* originally adsorbate-free Si(100) with buckled dimer rows in p(2×2) order, with 1.7 S nm⁻² added by adsorption, A = 1.18 nm² per surface cell: RPBE//r2SCAN+rVV10 (remark: r2SCAN+rVV10 missed its lab check on level shifts) vacuum potential energy step change from the unmodified surface, relative to the deep-slab potential 0.12 eV
* 4H-SiC(11-20) dosed from the pristine state to 7.5 adsorbed HBr per nm², A = 1.07 nm² per surface cell: HSE06//r2SCAN+rVV10 (remark: r2SCAN+rVV10 missed its lab check on level shifts) vacuum potential energy step change from the unmodified surface, relative to the deep-slab potential 0.43 eV
* α-cristobalite SiO2(101), reconstructed and bearing NH2, with 1.2 NH2 nm⁻² replaced by F, A = 1.63 nm² per surface cell: HSE06//r2SCAN+rVV10 (remark: the surface is metastable, as it has a lower form) vacuum potential energy step change from the unmodified surface, relative to the deep-slab potential 0.65 eV
* initially bare monoclinic WO3(001), after adsorbing 5.5 HF per nm², 1.08 nm² cell: HSE06//r2SCAN+rVV10 vacuum potential energy step change from the unmodified surface, relative to the deep-slab potential 0.05 eV
* initially clean GaN(10-10) with 3.0 adsorbed HBr molecules per nm², A = 0.99 nm² per surface cell: rev-vdW-DF2//r2SCAN+rVV10 vacuum potential energy step change from the unmodified surface, relative to the deep-slab potential 0.88 eV
* HF-dosed β-Si3N4(10-10) with 4.5 nm⁻² NH2 and 4.5 nm⁻² NH, at HF coverage 0.8 nm⁻², A = 1.32 nm² per surface cell: HSE06//r2SCAN+rVV10 vacuum potential energy step change from the unmodified surface, relative to the deep-slab potential -0.11 eV
* OH-bearing a-InGaZnO4 + 5.2 HCl(ads)/nm² in a rearranged geometry, A = 1.16 nm² per surface cell: r2SCAN+rVV10 (remark: a rebuilt layer, which a real surface needn't reach; one patch of a glass that a learned potential made) vacuum potential energy step change from the unmodified surface, relative to the deep-slab potential 1.16 eV
* H-covered GaAs(110) at a coverage of 17.7 H atoms/nm², starting from the clean surface, A = 1.35 nm² per surface cell: rev-vdW-DF2//r2SCAN+rVV10 (remark: a rebuilt layer, which a real surface needn't reach; r2SCAN+rVV10 missed its lab check on level shifts) vacuum potential energy step change from the unmodified surface, relative to the deep-slab potential -0.65 eV
* initially bare monoclinic ZrO2(-111), after replacing 6.8 O per nm² by 2 Br each, 1.33 nm² cell: rev-vdW-DF2//r2SCAN+rVV10 (remark: a rebuilt layer, which a real surface needn't reach) vacuum potential energy step change from the unmodified surface, relative to the deep-slab potential 1.49 eV
* Ge(100)-(2×1):H (one H on each dimer atom) with 6.3 H per nm² replaced by Br, A = 1.28 nm² per surface cell: r2SCAN+rVV10 (remark: this method missed its lab check on level shifts) vacuum potential energy step change from the unmodified surface, relative to the deep-slab potential 1.25 eV
* AlN(0001) after 4.0 HF per nm² adsorb on a surface having three Al–OH and one Al–H2O per four top-layer Al atoms, A = 1.00 nm² per surface cell: rev-vdW-DF2//r2SCAN+rVV10 (remark: a rebuilt layer, which a real surface needn't reach; the polar slab has an unscreened field; the starting surface has a lower form) vacuum potential energy step change from the unmodified surface, relative to the deep-slab potential 0.71 eV
* hexagonal La2O3(0001) surface, bare to begin with, after 3.3 O per nm² were each replaced by 2 Cl, A = 1.20 nm² per surface cell: rev-vdW-DF2//r2SCAN+rVV10 (remark: a rebuilt layer, which a real surface needn't reach) vacuum potential energy step change from the unmodified surface, relative to the deep-slab potential 1.54 eV